Calculated properties

DFT (PBE) gives a (110) slab of Mg2Pb (magnesium plumbide) (space group Fm-3m, No. 225) (film thickness 19.6 Å) (remark: doubtful) a work function of 3.65 eV. DFT (PBE) predicts that a (010) slab of PtPd2Ni3Si3 (space group Amm2, No. 38) (film thickness 21.3 Å) has a work function of 4.73 eV. DFT (PBE) gives a (110) slab of L10 MgIn (film thickness 13.9 Å) a work function of 3.90 eV. r²SCAN+rVV10 predicts that a freestanding sheet of VSnSe4 (space group C2/m, No. 12) (layer count 1) has a work function of 5.78 eV. DFT (PBE) predicts that a (010) slab of PtPdSi (space group C2/m, No. 12) (film thickness 7.9 Å) has a work function of 5.02 eV. DFT (PBE) gives a (001) slab of Tc (technetium) (space group Fm-3m, No. 225) (film thickness 3.9 Å) a work function of 4.17 eV. In experiments on Tc (P63/mmc), the work function is 4.88 eV (polycrystal). DFT (PBEsol) predicts that a (001) slab of SrSi2 (strontium disilicide) (space group P4332, No. 212) (film thickness 4.9 Å) has a work function of 3.39 eV. DFT (LDA) predicts that the (110) surface of HfTiGe2Si2 (space group F222) (4.3 Å film) (remark: doubtful) has a work function of 3.76 eV.